Task: estimate the r2SCAN on r2SCAN+rVV10 geometries result for the reaction Ga-O + CH3OH → Ga-OCH3 + H-O of one molecule with one Ga-O bond in amorphous InGaZnO4 (at one 1.86 Å bond picked as typical, with the attacked Ga bonded to 5 O, and the leaving O to 2 Ga, 1 In and 1 Zn at angles of 91°, 100° and 158° to the bond) (remark: barely checked against measurements; a learned potential made the glass; other bonds change too; probably about 0.2 eV too low, to judge by coupled cluster on molecules; the search is unsure in glasses with a metal; the attacked bond doesn't fully break; includes a lasting rearrangement of the glass).
Answer: transition-state energy (relative to the free gas and the empty glass) 3.27 eV

Q: What does r2SCAN+rVV10 give for the reaction O-W(NtBu)2(NMe2)* + H → O-W(NtBu)2* + HNMe2 (ligand's removal by a hydrogen atom; following O-H* + W(NtBu)2(NMe2)2 → O-W(NtBu)2(NMe2)* + HNMe2; the grafted W is bonded to one O of the surface) on α-cristobalite SiO2(101) with a single-silanol density of 4.9 nm⁻² (lateral cell size 1.63 nm²) (remark: not checked against measurements)?
A: The transition-state energy (relative to the separated reactants) is -0.47 eV, the reverse barrier (from the adsorbed products) is 1.27 eV and the overall barrier (largest rise from any state to a later one, desorption included) is 1.49 eV.